Simulation summary

| crystal | space group | method | shear modulus [GPa] | Young's modulus [GPa] |
|---|---|---|---|---|
| ZnN4H8Cl2 | #12 | r²SCAN+rVV10 | 17 | 44 |
| Sr3Sn2O5S2 | I4/mmm | r²SCAN+rVV10 | 63 | 156 |